transition-state theory on optB88-vdW//r²SCAN+rVV10 gives the reaction HfCl4 → HfCl3* + Cl* at a full inhibitor layer of p-toluidine (bound by toluidine → C7H8N* + ½ H2; 2.0 per nm²) on clean W(110) (10 Pa gas pressure, 1.48 nm² cell) (remark: not checked against measurements; an unconfirmed saddle; the product can fall back, so it assumes a further step that takes 1 s; with estimated vibrations) a log10 of the net rate per site in s⁻¹ at 150 °C, ignoring competing reactions of -8.3, a log10 of the net rate per site in s⁻¹ at 250 °C, ignoring competing reactions of -8.7 and a log10 of the net rate per site in s⁻¹ at 350 °C, ignoring competing reactions of -9.5. transition-state theory on HSE06-D3(BJ)//r²SCAN+rVV10 predicts that the reaction O-H* + SiH2I2 → O-SiHI2* + H2 on methylated amorphous SiO2 with 2.8 Si-CH3/nm² and 1.4 OH/nm² (model of SiOCH) (10 Pa gas pressure, 1.45 nm² cell) (remark: r2SCAN+rVV10 missed its lab check on sticking probabilities; one patch of a glass that a learned potential made; the slab may have a lower form; with estimated vibrations) has a log10 of the net rate per site in s⁻¹ at 150 °C, ignoring competing reactions of -10.5, a log10 of the net rate per site in s⁻¹ at 250 °C, ignoring competing reactions of -8.9, a log10 of the net rate per site in s⁻¹ at 350 °C, ignoring competing reactions of -7.8 and a log10 of the net rate per site in s⁻¹ at 450 °C, ignoring competing reactions of -6.9. transition-state theory on ωB97M-V//r²SCAN+rVV10 predicts that the reaction O-[C4H12NSi]* + Hf(NEtMe)4 → O-Hf(NEtMe)3* + [C4H12NSi]NEtMe (Hf(NEtMe)4 = tetrakis(ethylmethylamido)hafnium) at a full inhibitor layer of bis(dimethylamino)dimethylsilane (bound by SiMe2(NMe2)2 + H* → SiC4H12N* + C2H7N; 1.7 per nm²) on amorphous HfO2 with 6.7 OH/nm² (10 Pa gas pressure, 1.19 nm² cell) (remark: not checked against measurements; a higher saddle may lie on the way; from a constrained structure, not a true saddle; one patch of a glass that a learned potential made; other bonds change too; the true top may be higher; with estimated vibrations) has a log10 of the net rate per site in s⁻¹ at 150 °C, ignoring competing reactions of -15.1, a log10 of the net rate per site in s⁻¹ at 250 °C, ignoring competing reactions of -13.3 and a log10 of the net rate per site in s⁻¹ at 350 °C, ignoring competing reactions of -12.0. transition-state theory on HSE06-D3(BJ)//r²SCAN+rVV10 gives the reaction O-[C4H12NSi]* + MoCp2H2 → O-MoH(C5H5)2* + [C4H12NSi]H (MoCp2H2 = bis(cyclopentadienyl)dihydridomolybdenum) at a full inhibitor layer of bis(dimethylamino)dimethylsilane (bound by SiMe2(NMe2)2 + H* → SiC4H12N* + C2H7N; 1.8 per nm²), less one molecule per cell, on amorphous Al2O3 with 7.2 OH/nm² (10 Pa gas pressure, 1.11 nm² cell) (remark: not checked against measurements; from a constrained structure, not a true saddle; one patch of a glass that a learned potential made; the slab has a lower form; with estimated vibrations) a log10 of the net rate per site in s⁻¹ at 150 °C, ignoring competing reactions of -28.5, a log10 of the net rate per site in s⁻¹ at 250 °C, ignoring competing reactions of -22.7 and a log10 of the net rate per site in s⁻¹ at 350 °C, ignoring competing reactions of -19.3. transition-state theory on optB88-vdW//r²SCAN+rVV10 gives the reaction O-H* + Ru(C6H6)(chd) → O-Ru(C6H6)(chd·H)* (Ru(C6H6)(chd) = (benzene)(1,3-cyclohexadiene)ruthenium) on amorphous WO3 with 4.1 × 10¹⁴ OH/cm² (model of W native oxide) (10 Pa gas pressure, 1.46 nm² cell) (remark: r2SCAN+rVV10 missed its lab check on sticking probabilities; a lower path may exist; one patch of a glass that a learned potential made; the product can fall back, so it assumes a further step that takes 1 s; the saddle may be that of another motion) a log10 of the net rate per site in s⁻¹ at 150 °C, ignoring competing reactions of -1.2, a log10 of the net rate per site in s⁻¹ at 250 °C, ignoring competing reactions of -3.9, a log10 of the net rate per site in s⁻¹ at 350 °C, ignoring competing reactions of -5.8 and a log10 of the net rate per site in s⁻¹ at 450 °C, ignoring competing reactions of -7.1. transition-state theory on rev-vdW-DF2//r²SCAN+rVV10 gives the reaction Ru(tmm)(CO)3 → Ru(CO)3* + tmm* (Ru(tmm)(CO)3 = tricarbonyl(trimethylenemethane)ruthenium) at a full inhibitor layer of pyridine (bound by pyridine → C5H4N* + H*; 3.8 per nm²), less one molecule per cell, on clean (001) surface of C54-type TiSi2 (10 Pa gas pressure, 1.57 nm² cell) (remark: not checked against measurements; an upper limit; from a constrained structure, not a true saddle; the final products' energy is unknown; the inhibitors move aside, over an unknown barrier; the slab has a lower form; the true top may be higher; with estimated vibrations) a log10 of the net rate per site in s⁻¹ at 150 °C, ignoring competing reactions of -15.9, a log10 of the net rate per site in s⁻¹ at 250 °C, ignoring competing reactions of -13.3 and a log10 of the net rate per site in s⁻¹ at 350 °C, ignoring competing reactions of -11.5. transition-state theory on HSE06-D3(BJ)//r²SCAN+rVV10 gives the reaction N-H* + MoO2Br2 → N-MoO2Br* + HBr at a full inhibitor layer of acetylacetone (enol) (bound by Hacac + NH2* → C5H7O2* + NH3; 3.4 per nm²), less one molecule per cell, on a-Si3N4 surface bearing 4.3 NH2 groups and 4.3 NH groups per nm² (10 Pa gas pressure, 1.16 nm² cell) (remark: not checked against measurements; from a constrained structure, not a true saddle; its edge-sharing tetrahedra may be unusually reactive; one patch of a glass that a learned potential made; the products lie above the transition state; the slab has a lower form; with estimated vibrations) a log10 of the net rate per site in s⁻¹ at 250 °C, ignoring competing reactions of -1.2, a log10 of the net rate per site in s⁻¹ at 400 °C, ignoring competing reactions of -0.7 and a log10 of the net rate per site in s⁻¹ at 550 °C, ignoring competing reactions of -0.4. transition-state theory on rev-vdW-DF2//r²SCAN+rVV10 gives the reaction RuCp2 → C10H9Ru* + H* (by C-H scission; RuCp2 = bis(cyclopentadienyl)ruthenium) at a full inhibitor layer of butanethiol (bound by BuSH → C4H9S* + ½ H2; 6.1 per nm²) on bare Cu(111) (1.48 nm² cell, gas at 10 Pa) (remark: not checked against measurements; a surface atom is drawn up, over an unknown barrier; from a constrained structure, not a true saddle; the final products' energy is unknown; with estimated vibrations) a log10 of the net rate per site in s⁻¹ at 150 °C, ignoring competing reactions of -48.5, a log10 of the net rate per site in s⁻¹ at 250 °C, ignoring competing reactions of -39.2 and a log10 of the net rate per site in s⁻¹ at 350 °C, ignoring competing reactions of -32.8. transition-state theory on rev-vdW-DF2//r²SCAN+rVV10 gives the reaction MoO2Cl2 → MoO2Cl* + Cl* at a full inhibitor layer of aniline (bound by aniline → C6H6N* + ½ H2; 1.9 per nm²), less one molecule per cell, on clean Ru(0001) (10 Pa gas pressure, 1.57 nm² cell) (remark: not checked against measurements; an upper limit; with estimated vibrations) a log10 of the net rate per site in s⁻¹ at 250 °C, ignoring competing reactions of 4.2, a log10 of the net rate per site in s⁻¹ at 400 °C, ignoring competing reactions of 4.2 and a log10 of the net rate per site in s⁻¹ at 550 °C, ignoring competing reactions of 4.1. transition-state theory on rev-vdW-DF2//r²SCAN+rVV10 predicts that the reaction MoO2Cl2 → MoO2Cl* + Cl* at a full inhibitor layer of benzotriazole (bound by benzotriazole → C6H5N3*; 2.0 per nm²), less one molecule per cell, on clean Mo(110) (10 Pa gas pressure, 1.54 nm² cell) (remark: not checked against measurements; an upper limit; with estimated vibrations) has a log10 of the net rate per site in s⁻¹ at 250 °C, ignoring competing reactions of 4.2, a log10 of the net rate per site in s⁻¹ at 400 °C, ignoring competing reactions of 4.2 and a log10 of the net rate per site in s⁻¹ at 550 °C, ignoring competing reactions of 4.1. transition-state theory on rev-vdW-DF2//r²SCAN+rVV10 gives the reaction GeCl4 → GeCl3* + Cl* on H-passivated Si(100)-2×1 with each dimer atom bonded to one H (10 Pa gas pressure, 1.18 nm² cell) (remark: this method missed its lab check on sticking probabilities; with estimated vibrations) a log10 of the net rate per site in s⁻¹ at 150 °C, ignoring competing reactions of -21.2, a log10 of the net rate per site in s⁻¹ at 250 °C, ignoring competing reactions of -17.0, a log10 of the net rate per site in s⁻¹ at 350 °C, ignoring competing reactions of -14.2 and a log10 of the net rate per site in s⁻¹ at 450 °C, ignoring competing reactions of -12.1. transition-state theory on optB88-vdW//r²SCAN+rVV10 predicts that the reaction O-H* + Ru(tmm)(CO)3 → O-Ru(CO)3(tmm·H)* (Ru(tmm)(CO)3 = tricarbonyl(trimethylenemethane)ruthenium) at a full inhibitor layer of butanethiol (bound by BuSH + OH* → C4H9S* + H2O; 2.7 per nm²) on amorphous TiO2 with 4.1 OH/nm² (10 Pa gas pressure, 1.46 nm² cell) (remark: not checked against measurements; a higher saddle may lie on the way; a surface atom is drawn up, over an unknown barrier; an unconfirmed saddle; one patch of a glass that a learned potential made; the product can fall back, so it assumes a further step that takes 1 s; with estimated vibrations) has a log10 of the net rate per site in s⁻¹ at 150 °C, ignoring competing reactions of -10.7, a log10 of the net rate per site in s⁻¹ at 250 °C, ignoring competing reactions of -9.8 and a log10 of the net rate per site in s⁻¹ at 350 °C, ignoring competing reactions of -10.5. transition-state theory on ωB97M-V//r²SCAN+rVV10 gives the reaction OH* + BuPO3H2 → O2P(OH)Bu* + H2O (BuPO3H2 = butylphosphonic acid) on hydroxylated monoclinic ZrO2(-111), with 4.5 bridging OH per nm² (1.33 nm² cell, gas at 10 Pa) (remark: r2SCAN+rVV10 missed its lab check on sticking probabilities; an upper limit; includes a rearrangement of the surface; no saddle was found; with estimated vibrations) a log10 of the net rate per site in s⁻¹ at 150 °C, ignoring competing reactions of 4.3, a log10 of the net rate per site in s⁻¹ at 250 °C, ignoring competing reactions of 4.3, a log10 of the net rate per site in s⁻¹ at 350 °C, ignoring competing reactions of 4.3 and a log10 of the net rate per site in s⁻¹ at 450 °C, ignoring competing reactions of 4.2. transition-state theory on rev-vdW-DF2//r²SCAN+rVV10 predicts that the reaction Hf(NMe2)4 → Hf(NMe2)3* + NMe2* (Hf(NMe2)4 = tetrakis(dimethylamido)hafnium) at a full inhibitor layer of butanethiol (bound by BuSH → C4H9S* + ½ H2; 6.1 per nm²), less one molecule per cell, on clean Co(0001) (10 Pa gas pressure, 1.47 nm² cell) (remark: not checked against measurements; a structure isn't fully relaxed; a surface atom is drawn up, over an unknown barrier; from a constrained structure, not a true saddle; the final products' energy is unknown; with estimated vibrations) has a log10 of the net rate per site in s⁻¹ at 150 °C, ignoring competing reactions of -60.8, a log10 of the net rate per site in s⁻¹ at 250 °C, ignoring competing reactions of -50.2 and a log10 of the net rate per site in s⁻¹ at 350 °C, ignoring competing reactions of -43.0.